Simulation summary

4H-SiC, magnesium-phosphorus pair (Mg_Si–P_C), 4H polytype, charge 0, spin 1/2, on the quasi-cubic site of C and the quasi-cubic site of Si, about Cs symmetry, nucleus: C with 3 Si at 1.85 to 1.88 Å and 1 Mg at 2.13 Å, with the most spin | r2SCAN on HSE06 geometries | Voronoi spin population of the atom 0.505 electrons